DFT results

delta-Al3Ni2; GGA-PBEsol; density of states within about 0.2 eV of the Fermi level: 0.266 states/eV per atom; Drude plasma energy (mean over directions): 5.435 eV; Drude plasma energy (in the basal plane): 5.814 eV; Drude plasma energy (along c): 4.584 eV; resistivity times mean free path, ρλ (mean over directions): 13.15 10⁻¹⁶ Ω m²; resistivity times mean free path, ρλ (in the basal plane): 11.53 10⁻¹⁶ Ω m²
HfTiCl8 in P2, uniaxial ε_[001] = +3%, ε_⊥ = 0; PBE+D3(BJ); lowest optical phonon at the zone centre (negative if imaginary): 35.31 cm⁻¹; mean electronic relative permittivity: 3.424
In2SeS in R3m; r2SCAN+rVV10; calculated smallest direct gap: 1.008 eV
PtAuSn8 in C222, biaxially strained by +2.4% in the (010) plane; PET-OMAD-S (machine-learned potential); volume: 24.7 Å³ per atom
2H-gallium monoarsenide, +2% equibiaxial strain in (10-10), other strain components zero; GW (G0W0@PBE); calculated band gap: 0.86 eV; vs experiment: unstrained GaAs (zincblende, F-43m): band gap = 1.43 eV
NaMnH3 in Pm-3m, biaxially strained by +0.75% in the (111) plane; GGA-PBE (remark: not the ground state); magnetic moment: 0.00 μB per atom
Pb2BiTaO6 in Pmm2; PBE0@PBE; calculated smallest direct gap: 3.325 eV
LiTl2Bi3Se6 in C2/m, +1.5% equibiaxial strain in (010), other strain components zero; GGA-PBE; energy relative to the unstrained cell: 2.869 meV/atom; mean in-plane stress, positive in tension: 1.093 GPa